Calculated properties

At the r²SCAN+rVV10 level, H6Si5O2F4 (space group P1) shows a density of 1.63 g/cm³, an energy above competing phases of 36 meV/atom and a cohesive energy of 4.29 eV/atom.